DFT results

## Zn3Mo2O9 [P21/m], Al on Zn's site, site 2a at 0 0 0
r²SCAN with HSE06 band edges results
remark: further charges may be stable
ZPL position for hole capture by a center of charge 0: 3.15 eV
relaxation energy E_rel (hole capture, initial charge 0): 1.02 eV
mean phonon energy ħω for hole capture at q = 0: 78 meV
lower bound on the HR factor for hole capture at charge 0: 13.1
classical barrier for nonradiative hole capture in charge state 0: 1.11 eV
luminescence band maximum for radiative capture of a hole by the defect with charge 0: 2.13 eV

## breyite (CaSiO3), (001)-oriented surface, terminated by 2 O, with O beneath, from the bulk band edges
DFT-r2SCAN results
ionization energy: 6.53 eV